(100)-oriented orthorhombic Mg₂CdS₂Se surface [#36], film 18.5 angstroms in thickness
functional: MACE-MPA-0+D3(BJ) (machine-learned potential)
specific surface energy: 0.7 J m⁻²

(112̄0)-oriented rhombohedral Au₂AgCuIn surface [#160], film 5.9 angstroms in thickness
functional: r2SCAN
specific surface energy: 0.7 J m⁻²

(010)-oriented monoclinic Sc₅SnTe₅ surface [#12], film 8.7 angstroms in thickness
functional: r2SCAN
specific surface energy: 0.4 J m⁻²

Ti2WCo3Ge3 [Amm2], (010) surface, 5.2 Å film
functional: MACE-MPA-0 (machine-learned potential)
specific surface energy: 2.2 J m⁻²

(100)-oriented tetragonal V₅Al₃ surface [#139], film 7.3 angstroms in thickness
functional: PBEsol
specific surface energy: 2.2 J m⁻²

(100)-oriented tetragonal Ca₄Sb₂N surface [#139], film 9.5 angstroms in thickness
functional: PBEsol
specific surface energy: 0.8 J m⁻²

KAuCdS2 [P2/c], (010) surface, 21.4 Å film
functional: SCAN+rVV10
remark: doubtful: it includes the strain energy of another functional's geometry
specific surface energy: 0.6 J m⁻²

(010)-oriented monoclinic ScWN₃ surface [#11], film 3.5 angstroms in thickness
functional: MACE-MPA-0 (machine-learned potential)
specific surface energy: 1.1 J m⁻²

(010)-oriented monoclinic CoPt₂Ni₃ surface [#8], film 3.9 angstroms in thickness
functional: r2SCAN+rVV10
remark: doubtful: it includes the strain energy of another functional's geometry
specific surface energy: 2.5 J m⁻²

(112̄0)-oriented rhombohedral Cr₂GaC surface [#160], film 5.6 angstroms in thickness
functional: PET-OMat-S (machine-learned potential)
specific surface energy: 2.3 J m⁻²

YAu2 [I4/mmm], (001) surface, 17.9 Å film
functional: PET-MAD-S 1.6 (machine-learned potential)
specific surface energy: 1.2 J m⁻²

(010)-oriented monoclinic Y₆BSe₃S₂ surface [#12], film 17.6 angstroms in thickness
functional: MACE-MPA-0 (machine-learned potential)
specific surface energy: 0.8 J m⁻²

(100)-oriented tetragonal BaAl₂Sn₂ surface [#129], film 5.1 angstroms in thickness
functional: rev-vdW-DF2
remark: doubtful: it includes the strain energy of another functional's geometry
specific surface energy: 0.6 J m⁻²

(110)-oriented monoclinic Ca₂PtAu surface [#11], film 10.2 angstroms in thickness
functional: r2SCAN+SOC
specific surface energy: 1.1 J m⁻²

(112̄0)-oriented trigonal SrAg₂Te₂ surface [#164], film 9.3 angstroms in thickness
functional: PBEsol
specific surface energy: 0.4 J m⁻²

(110)-oriented cubic Cs₂TlRuF₆ surface [#225], film 9.8 angstroms in thickness
functional: PBEsol
specific surface energy: 0.2 J m⁻²